Calculated properties

1. Co₂NiCu₄ in #1: EAM (force field) (remark: without LO-TO splitting) highest-frequency Γ mode without LO–TO splitting 275 cm-1
2. Mg4Ge4Te3SSe4 in P1: r2SCAN D_calc 4.688 g/cm^3, average nearest-neighbor distance ⟨dNN⟩ 2.619 angstrom, a-axis lattice constant 6.926 angstrom, b 8.176 angstrom, cell parameter along the c axis 8.363 angstrom, mean Ge-site bond distance (CN = 6) 2.975 angstrom
3. Au2CdSiS2Se2 in C2: mTASK calculated E_gap 1.79 eV
4. NaIrS₂ in #164: HISS Debye temperature ΘD from the average sound velocity 339.2 K
5. CrPtPd₆ in #123: HSE06 density of electronic states g(E) within roughly 0.2 eV on either side of the Fermi level 0.702 states/eV per atom, spin polarization near the Fermi level 57.52 %, maximum spin magnetic moment on a single atom 3.680 μB
6. SrCaPdNiAs4 in P1: MS-PBEl density of electronic states g(E) within roughly 0.4 eV on either side of the Fermi level 0.369 states/eV per atom
7. BaIrSnO₆ in #149: SevenNet-l3i5 (machine-learned potential) heat of formation -1.52 eV/atom
8. Sr3Bi2Se4Te2 in R-3m: SevenNet-l3i5+D3(BJ) (machine-learned potential) stiffness matrix element C44 28.10 GPa, νH 0.297